DFT results

At the harmonic transition-state theory on rev-vdW-DF2 level, the step in which adsorbed RhCl(CO)2 and adsorbed B react to give adsorbed Rh(CO)2 and adsorbed BCl on Rh(111) (remark: this method missed its lab check on barriers; a ligand is bound by another atom than usual) shows a log10 of the backward rate constant in s⁻¹ (300 °C, per site at unit coverages) of 4.9.